otherwise hydrogen-covered (0001) surface of AlN in its (2 × 2) reconstruction with nitrogen adatoms, reaction SiH3* + H* → SiH4(g) (recombinative desorption) at an adatom and the nearest rest atom (N-SiH3 and Al-H), 1.00 nm² simulation cell / rev-vdW-DF2//r²SCAN+rVV10 (remark: r2SCAN+rVV10 missed its lab check on barriers) / activation energy 2.77 eV / energy barrier of the reverse surface reaction, from adsorbed products 0.05 eV / overall activation energy, largest rise from any state to a later one, with desorption included 3.25 eV
rutile TiO2 (P42/mnm), Tc on Ti's site, net spin 0 μB at charge +3 and 1 μB at charge +2 / DFT (r2SCAN) (remark: depends on the cell's size; such values missed their lab check) / reorganisation energy λ for q = +3, starting at the q = +2 equilibrium geometry 0.75 eV / S (q = +3, from the q = +2 geometry) 13 / accepting-mode phonon energy ħΩ for charge state +3, along the +3/+2 configuration coordinate 50 meV / reorganisation energy λ for q = +2, starting at the q = +3 equilibrium geometry 0.78 eV / S (q = +2, from the q = +3 geometry) 14 / accepting-mode phonon energy ħΩ for charge state +2, along the +3/+2 configuration coordinate 48 meV
VN (vanadium nitride) (P-6m2, hexagonal), Zr dissolved, Δμi ≤ 0 and vacancy E_f ≥ 0 as the only bounds on the rich limits, no limits from other compounds / DFT (r2SCAN) (remark: this method missed its lab check; this route is in doubt) / equilibrium Ea for V-vacancy-assisted diffusion from the ground-state site, V-rich 6.36 eV / equilibrium activation energy Q for diffusion via V vacancies in the N-rich limit, measured from its lowest-energy site 3.65 eV
SiHI2 adsorbed on Si-terminated MnP-type RhSi(011) (axes b < a < c) precovered with 4.4 CH2CHCH2 per nm², periodic surface cell of 1.58 square nanometres / r²SCAN+rVV10//rev-vdW-DF2 (remark: the same calculation in rev-vdW-DF2 missed its lab check on clean surfaces; the layer rearranges into a higher form than its reference, and a lower one may exist) / formation energy referenced to gas-phase HI, SiH4 and H2 -2.32 eV
amorphous In-Ga-Zn-O (In:Ga:Zn = 1:4:1), Zn atom (bonded to 5 O; 3.54 Å from the defect) at interstitial H (charge +1; as a hydroxyl; nearest metals Ga at 2.3 Å, Zn at 2.3 Å, Ga at 2.4 Å, Ga at 2.5 Å and In at 2.8 Å) / LAK on r²SCAN geometries (remark: such values missed their lab check; a learned potential made the glass) / C_Q(⁶⁷Zn) -23.4 MHz
fluorinated (-111) face of monoclinic-phase HfO2 carrying 18.3 fluorine atoms per square nanometer, surface F atom (bonded to 2 Hf, and to Zr of the adsorbate; 0.4 Å below the adsorbate-free surface's top heavy atom; F-Hf 2.13 to 2.18 Å, F-adsorbate Zr 2.26 Å) beside intact adsorbed Zr(NMe2)4, areal coverage of 0.76 per square nanometer / r²SCAN on r²SCAN+rVV10 geometries (remark: the surface is metastable, as it has a lower form; a bond of the surface opens) / Bader effective charge of fluorine in the ground state -0.77 e / final-state Bader charge of F, including the core-hole charge -0.04 e
(100)-oriented Si0.5Ge0.5 with a 2×1 surface whose dimer atoms each carry one H, etch step (*Ge)2(*SiH)Ge• + SF4(g) → (*Ge)2(*SiH)GeF + SF3(g) (the dangling bond taking F from SF4), lateral cell size: 1.22 nm² / HSE06-D3(BJ)//r²SCAN+rVV10 (remark: this method missed its lab check on barriers; its electronic state is in doubt; one random arrangement of the alloy; semilocal DFT tends to lower or remove radicals' barriers) / backward activation energy Ea,b (adsorbed products as reference) 1.13 eV
amorphous In-Ga-Zn oxide (In:Ga:Zn = 2:1:3), O atom (bonded to 1 In and 3 Zn; 2.88 Å from the defect) at interstitial H (charge -1; as a hydroxyl; nearest metals Zn at 2.5 Å, Zn at 2.6 Å, Zn at 2.6 Å, Ga at 2.7 Å and In at 2.7 Å) / HSE06 on r²SCAN geometries (remark: such values missed their lab check; a learned potential made the glass; it may ionize in a larger cell; metals trap two of the electrons, and in HSE06 such forms are almost never as stable as charge +1) / C_Q(¹⁷O) -1.98 MHz